Computed values

formula & symmetry & system & functional & isotropic hyperfine parameter A$_{iso}$ of ¹⁴N [MHz] & ¹⁴N anisotropic hyperfine constant b (A∥ = a + 2b) [MHz] & ¹⁴N nuclear quadrupole coupling constant [MHz] & Voronoi spin population of the atom [electrons] \\
\hline
wurtzite AlN & P6$_3$mc & beryllium atom occupying an aluminum lattice site complexed with a beryllium atom occupying an aluminum lattice site, charge -1, spin 1/2, about Cs symmetry, nucleus: N with 1 Be at 1.71 Å and 3 Al at 1.88 Å, 3.22 Å from the atom with the most spin & DD-PBE0 on HSE06 geometries & 1.80 & 1.09 & -0.30 & 0.018 \\